Computed values

With rev-vdW-DF2, we obtain for adsorbed cyclo-CH2CH2CH2CH2CH on the (111) surface of rhodium (remark: some starts fell apart, so it may be short-lived) a nearest surface Rh distance from adsorbate C of 2.11 angstrom, a nearest surface Rh distance from adsorbate H of 1.95 angstrom, a longest C–C bond in the adsorbed species of 1.54 angstrom and an intramolecular C–H bond length of the adsorbed species of 1.15 angstrom.
With scalar-relativistic r2SCAN, we obtain for an isolated pair of neutral Li and C atoms (lowest electronic state found, spin-unrestricted) a ⟨S²⟩ value at R = 1.2 Å of 3.75, a ⟨S²⟩ value at R = 1.3 Å of 3.75, a ⟨S²⟩ value at R = 1.4 Å of 3.75 and a ⟨S²⟩ value at R = 1.5 Å of 3.75.
With r2SCAN+rVV10, we obtain for the removal of one surface atom as H2O(g) on hydroxylated monoclinic HfO2(-111) at 2.3 terminal and 2.3 bridging OH per 100 Å², after adsorbing 4.6 HCl per 100 Å² (1.31 nm² cell) (remark: not checked against measurements; an upper bound) an E_removal (easiest site found, any ligands from the surface) of 1.60 eV.
Calculations on silver interstitial in amorphous NbN (relaxed from the largest voids, mean over sites) with RPBE on r2SCAN geometries (remark: not checked against measurements; a learned potential made the glass; the glass settled further at some sites) yield a solution energy relative to bulk Ag of 1.67 eV.
Calculations on the aqueous cleavage of the Sb-O bond of Sb(OH)2-OSb(OH)2 (a cluster model of the native oxide of a III-V compound of Sb) by HF (3 further explicit waters, etchant at 1 mol/L, associative path) with ωB97M-V/SMD//B3LYP-D4 (remark: this method missed its lab check) yield a gas-phase electronic component of the free-energy barrier at 25 °C of 21.5 kJ/mol, an implicit solvation term in ΔG‡ (25 °C) of 29.7 kJ/mol, a zero-point vibrational energy (ZPVE) contribution to the Gibbs energy of activation at 25 °C of -10.0 kJ/mol, a thermal enthalpy part of the Gibbs energy barrier at 25 °C of -5.8 kJ/mol and an entropy correction (-TΔS) to the Gibbs activation energy at 25 °C of 11.5 kJ/mol.
With harmonic transition-state theory on optB88-vdW//rev-vdW-DF2, we obtain for the reaction CH3CHC(O)CHC* + O* → CH2CHC(O)CHC* + OH* on the Ru(0001) surface (remark: the same calculation in rev-vdW-DF2 missed its lab check on barriers) a base-10 logarithm of the per-site forward rate constant in s⁻¹ at 200 °C and unit coverages of -0.7, a base-10 logarithm of the per-site forward rate constant in s⁻¹ at 300 °C and unit coverages of 1.8, a base-10 logarithm of the per-site forward rate constant in s⁻¹ at 400 °C and unit coverages of 3.5 and a log₁₀(k_−1/s⁻¹), reverse step, per site with θ = 1 for each reacting adsorbate, T = 300 °C of 4.6.
With r²SCAN, we obtain for SiGe (F-43m) with C on 0.926% of the Ge sites (2.2×10²⁰ cm⁻³) (ordered alloy, periodic array of neutral dopants, at the undoped r2SCAN lattice, no spin-orbit coupling) (remark: not checked against measurements) a conduction electron group velocity as a fraction of the undoped band's at the filling level for one electron per dopant atom, corrected for folding by the dopant superlattice of 0.98, a conduction-band spectral weight after unfolding, at the energy one electron per impurity atom would reach of 95 %, a C character of the CB (at EF for 1 e⁻ per dopant) of 0.5 % and a projection of the pristine host conduction band onto the atom the dopant replaces, at the Fermi energy assuming one electron per dopant of 0.5 %.
With r²SCAN, we obtain for a Ga atom (bonded to 4 O; 3.32 Å from the defect) at interstitial H (charge -1; as a hydroxyl; nearest metals Ga at 2.3 Å, Zn at 2.6 Å, Ga at 2.7 Å, Zn at 2.9 Å and Zn at 3.3 Å) in amorphous In-Ga-Zn oxide (In:Ga:Zn = 1:3:2) (remark: not checked against measurements; a learned potential made the glass; metals trap two of the electrons, and in HSE06 such forms are almost never as stable as charge +1; without the cell's charged background, about 0.2 eV higher per unit of positive charge; with the core hole its sign may differ) an initial-state chemical shift of the Ga 1s binding energy from its mean in the defect-free film of -0.12 eV and a Ga 1s BE shift (initial state only, same atom, defective minus pristine) of -0.20 eV.
Calculations on the reaction Ni(Me-amd)2(g) → Ni(s) + 2 CH3NCCH2(g) + 2 HCN(g) + 3 H2(g) (Me-amd: N,N'-dimethylacetamidinate) with CCSD(T) with measured sublimation enthalpies yield a ΔH(298 K) of reaction of 5.43 eV.
With LDA, we obtain for Mg-Hf co-doped wurtzite AlN with 25% Mg and 25% Hf on the cation sites (stress-free, one quasi-random Al24Mg12Hf12N48 cell) (remark: not checked against measurements) a unit-cell edge length a of 3.310 angstrom and a unit-cell edge c of 4.895 angstrom.
With r2SCAN+rVV10, we obtain for Er-doped polar orthorhombic ZrO2 (Pca2₁) with Er on 6.25% of cation sites and charge-compensating vacancies on 1.56% of O sites (stress-free, one quasi-random Zr30Er2O63 cell, uniform polarization reversal with oxygen crossing the cation planes, through Pbcm) a mean distance moved by the anions relative to the cations of 0.718 angstrom and a path-averaged effective charge of an anion of -2.01 e.
Calculations on an O atom (of a hydroxyl; neighbours Zn at 2.03 Å (which has 4 O), In at 2.21 Å (5 O), In at 2.38 Å (7 O); H at 0.969 Å; 0.97 Å from the defect) at an O vacancy holding two H (charge +2; as one H on metal and a hydroxyl; the missing O was bonded to 3 In and 1 Zn; nearest metals Zn at 1.8 Å, In at 2.1 Å, In at 2.4 Å, In at 2.4 Å and Ga at 3.8 Å) in amorphous oxide with a metal composition of In:Ga:Zn = 2:1:1 with r²SCAN (remark: such values missed their lab check; a learned potential made the glass) yield a nuclear quadrupole coupling constant C_Q of ¹⁷O of -6.68 MHz and a ηQ of 0.42.
With DD-PBE0, we obtain for amorphous indium gallium oxide (In:Ga = 3:1 in atomic ratio) with interstitial hydrogen (mean over samples) (remark: a learned potential made the glass; not checked against measurements; some of its traps are shallow in r2SCAN, and may ionise in a larger cell) a (+1/-1) charge transition level below the conduction band minimum, between the most stable site of each charge state of -0.51 eV.
With transition-state theory with Eckart tunneling on r2SCAN-D4//ωB97X-D3(BJ), we obtain for the homogeneous gas reaction MoO2Cl2 + CH3 → MoO2Cl + CH3Cl (abstraction route) (remark: not checked against measurements) a log₁₀ of the rate coefficient in cm³ molecule⁻¹ s⁻¹ at 100 °C in the high-pressure limit of -21.4, a log₁₀ of the rate coefficient in cm³ molecule⁻¹ s⁻¹ at 200 °C in the high-pressure limit of -18.7, a log₁₀ of the rate coefficient in cm³ molecule⁻¹ s⁻¹ at 300 °C in the high-pressure limit of -17.3 and a log₁₀ of the rate coefficient in cm³ molecule⁻¹ s⁻¹ at 400 °C in the high-pressure limit of -16.5.
With r²SCAN, we obtain for the Rh/TaN/Rh sandwich with fcc (111) metal and a 3-plane, Ta-terminated B1 TaN(111) interlayer (listed from the bottom up, matched at 4:3:4 surface cells, strained by up to 0.1%, each crystal's close-packed rows turned from the last one's by 30° then 30°, the two leads twinned) (remark: an idealized interface) an areal Bader charge density of the bottom Rh of -6.9 e/nm², an electrons lost per unit area by the TaN (Bader analysis, negative if gained) of 13.8 e/nm² and a Bader charge per area on the upper Rh (positive = electron loss) of -6.9 e/nm².
With r2SCAN+rVV10, we obtain for the removal of one surface atom as TiF4(g) on HF-adsorbed fluorinated rutile TiO2(110) (rearranged, terminal + bridging F, 7.0 HF/nm²) (1.15 nm² cell) (remark: not checked against measurements; a rebuilt layer, which a real surface needn't reach; an upper bound; sensitive to the slab's thickness) an E_removal (easiest site found, any ligands from the surface) of 1.52 eV.
Calculations on the gas-phase ion-pair formation e⁻ + GeCl2 → GeCl⁺ + Cl⁻ + e⁻ with ωB97M-V//ωB97X-D3(BJ) (remark: not checked against measurements) yield a minimum energy thermochemically required for the reaction at 0 K of 7.79 eV.
Calculations on interstitial N in α-Al2O3 [R-3c] (charge +1, spin 1, about C1 symmetry, nucleus: N with 1 O at 1.26 Å and 2 Al at 1.90 to 2.15 Å, part of the defect and with the most spin) with HSE (remark: a lower, rearranged state exists; the ground state is unsure) yield an integrated p spin density inside the atomic PAW sphere of 0.826 electrons.
Calculations on a neutral Sc atom interacting with a neutral Te atom in vacuum (lowest electronic state found, relative to the separate atoms) with scalar-relativistic r2SCAN (remark: not checked against measurements) yield an interatomic potential at 1.2 Å of 79.92 eV, an interatomic potential at 1.3 Å of 53.69 eV, an interatomic potential at 1.4 Å of 36.39 eV, an interatomic potential at 1.5 Å of 24.47 eV, an interatomic potential at 1.6 Å of 15.83 eV and an interatomic potential at 1.8 Å of 4.945 eV.
Calculations on Ti at the Σ5 (310)[001] symmetric tilt grain boundary in bcc Mo (one solute atom per 0.78 nm²) with GGA-PBEsol (remark: the same calculation in r2SCAN missed its lab check) yield an energy change on moving the solute from a substitutional site in bulk Mo to the most stable segregation site of 0.12 eV.
Calculations on Mn substituted for Al at the (211) twin boundary of θ-phase CuAl2 (one solute atom per 0.74 nm²) with RPBE (remark: not checked against measurements) yield a free-surface minus interface segregation energy per solute atom (Rice-Wang, negative = embrittling), with the solute at its as-cleaved surface site of 0.54 eV.
With HSE06 on r2SCAN+rVV10 geometries, we obtain for an isolated slab with 4 metal-atom layers built from bulk P42/nmc Hf0.5Zr0.5O2 in the (110) orientation (indexed on a 3.6 × 3.6 × 5.2 Å cell, Hf and Zr in alternate planes, in-plane lattice relaxed, with areas as cut, bare, held to its symmetry) (remark: not checked against measurements) an E(parent bulk) − E(monoclinic P21/c bulk) of 124.8 meV per cation.
Calculations on an O atom (bonded to 3 Ga; 2.59 Å from the defect) at interstitial H (charge -1; as H on metal; nearest metals In at 1.8 Å, Ga at 2.1 Å, Ga at 3.1 Å, Ga at 3.4 Å and Ga at 3.7 Å) in amorphous In-Ga oxide (In:Ga = 1:2) with LAK on r2SCAN geometries (remark: such values missed their lab check; a learned potential made the glass; usually not the lowest form at this charge) yield a nuclear quadrupole coupling constant C_Q of ¹⁷O of 4.92 MHz.
Calculations on the reaction CCHCH2CCCH2CHC* + O* → CCHCH2CCCHCHC* + OH* on the Ir(211) surface with harmonic transition-state theory on r2SCAN+rVV10//rev-vdW-DF2 (remark: the same calculation in rev-vdW-DF2 missed its lab check on barriers) yield a base-10 logarithm of the per-site forward rate constant in s⁻¹ at 200 °C and unit coverages of 1.6, a base-10 logarithm of the per-site forward rate constant in s⁻¹ at 300 °C and unit coverages of 3.6, a base-10 logarithm of the per-site forward rate constant in s⁻¹ at 400 °C and unit coverages of 5.0 and a log₁₀(k_−1/s⁻¹), reverse step, per site with θ = 1 for each reacting adsorbate, T = 300 °C of -1.3.